r2SCAN meta-GGA run on SnCdK2S4 (001) [No. 121], film 16.8 angstroms in thickness finished: γ_surf = 0.85 J/m2
GGA-PBEsol run on V2Mo5 [C2/m], (001) surface, 20.4 Å film finished: γ_surf = 3.57 J/m2
vdW-DF-C09 run on perovskite CrCaO3 (001), film 7.8 angstroms in thickness (remark: not the ground state; doubtful: it includes the strain energy of another functional's geometry) finished: γ_surf = 1.44 J/m2
HISS run on ScSbSe (110) [No. 129], film 5.4 angstroms in thickness (remark: doubtful: it includes the strain energy of another functional's geometry) finished: γ_surf = 0.46 J/m2
HSE06 hybrid DFT run on V2IrC [P63/mmc], (11-20) surface, 4.2 Å film (remark: doubtful: it includes the strain energy of another functional's geometry) finished: γ_surf = 3.27 J/m2
DFT-LDA run on ZrSnTe4 [Imma], (110) surface, 14.0 Å film (remark: doubtful: it includes the strain energy of another functional's geometry) finished: γ_surf = 0.35 J/m2
r²SCAN+rVV10 run on L12-ordered PtFe3 (311), film 4.4 angstroms in thickness (remark: doubtful: it includes the strain energy of another functional's geometry) finished: γ_surf = 2.52 J/m2
PET-OMat-S (machine-learned potential) run on In4N3As (11-20) [No. 156], film 7.3 angstroms in thickness finished: γ_surf = 0.60 J/m2
HSE06 hybrid DFT run on La3NOS2 (110) [No. 12], film 7.8 angstroms in thickness finished: γ_surf = 1.04 J/m2
PET-OMat-S (machine-learned potential) run on NaIn2I3 [Immm], (001) surface, 21.5 Å film finished: γ_surf = 0.09 J/m2
GGA-PBEsol run on Co4Fe2CGe2 (101) [No. 139], film 16.5 angstroms in thickness finished: γ_surf = 2.11 J/m2
PET-MAD-S 1.6 (machine-learned potential) run on Y4Au5In [P4/mmm], (110) surface, 5.0 Å film finished: γ_surf = 0.94 J/m2
r2SCAN meta-GGA run on CuZr4Sc (110) [No. 123], film 4.5 angstroms in thickness finished: γ_surf = 1.45 J/m2
EAM (force field) run on Pd3PtW2 (110) [No. 25], film 9.0 angstroms in thickness finished: γ_surf = 1.79 J/m2
r2SCAN meta-GGA run on AlZn2Y3Mg3 (10-10) [No. 189], film 6.6 angstroms in thickness finished: γ_surf = 1.31 J/m2
HISS run on Al2NP (010) [No. 8], film 6.9 angstroms in thickness (remark: doubtful: it includes the strain energy of another functional's geometry) finished: γ_surf = 1.03 J/m2
GGA-PBEsol run on Fe5Co6Ga [Immm], (001) surface, 6.0 Å film finished: γ_surf = 2.84 J/m2
GGA-PBEsol run on Au2Zr (100) [No. 139], film 8.9 angstroms in thickness finished: γ_surf = 2.01 J/m2
r²SCAN+SOC run on Ti5AuIn4 [P4/mmm], (101) surface, 11.7 Å film (remark: doubtful: it includes the strain energy of another functional's geometry) finished: γ_surf = 1.67 J/m2
MACE-MPA-0 (machine-learned potential) run on PdHf2P2 (11-20) [No. 194], film 7.8 angstroms in thickness finished: γ_surf = 1.30 J/m2
MACE-MPA-0 (machine-learned potential) run on SnHgS2 [P-1], (001) surface, 9.2 Å film finished: γ_surf = 0.32 J/m2
DFT-LDA run on Mg6S5Se (010) [No. 12], film 16.6 angstroms in thickness (remark: doubtful: it includes the strain energy of another functional's geometry) finished: γ_surf = 1.29 J/m2
HSE06 hybrid DFT run on Fe3Cr3GeAs2 (10-10) [No. 189], film 10.2 angstroms in thickness (remark: doubtful: it includes the strain energy of another functional's geometry) finished: γ_surf = 0.64 J/m2
optPBE-vdW run on PdCo2 (10-10) [No. 189], film 15.5 angstroms in thickness (remark: doubtful: it includes the strain energy of another functional's geometry) finished: γ_surf = 1.94 J/m2
GGA-PBEsol run on Ti2Ag3 [P4/nmm], (110) surface, 4.7 Å film finished: γ_surf = 1.49 J/m2
MACE-MPA-0 (machine-learned potential) run on CuY3O (100) [No. 63], film 3.6 angstroms in thickness finished: γ_surf = 0.77 J/m2
MACE-MPA-0 (machine-learned potential) run on Ta2RuPt [I4/mmm], (100) surface, 4.0 Å film finished: γ_surf = 2.42 J/m2
r²SCAN+SOC run on RhTiSi (100) [No. 62], film 12.4 angstroms in thickness (remark: doubtful: it includes the strain energy of another functional's geometry) finished: γ_surf = 2.52 J/m2
HSE06 hybrid DFT run on In3Ni2 (11-20) [No. 164], film 6.5 angstroms in thickness (remark: doubtful: it includes the strain energy of another functional's geometry) finished: γ_surf = 1.08 J/m2
GGA-PBEsol run on RbAgC2 [P4/mmm], (110) surface, 15.8 Å film finished: γ_surf = 0.14 J/m2
optB88-vdW run on Al3TaTi2 (010) [No. 65], film 17.8 angstroms in thickness (remark: doubtful: it includes the strain energy of another functional's geometry) finished: γ_surf = 1.67 J/m2
PET-MAD-S 1.6 (machine-learned potential) run on MgSrGe3 (001) [No. 63], film 4.0 angstroms in thickness finished: γ_surf = 0.74 J/m2